Simulation summary

When a surface Cu atom (bonded to 9 Cu, and to N and 2 Si of the adsorbate; level with the adsorbate-free surface's top heavy atom) beside intact adsorbed trisilylamine on bare Cu(111) (coverage 1.14 per nm²) is calculated with r²SCAN+rVV10, the shortest bond length Cu-Cu is 2.47 Å, the longest bond length Cu-Cu is 2.62 Å, the bond length Cu-N (to the adsorbate) is 2.34 Å and the bond length Cu-Si (to the adsorbate) is 2.73 Å.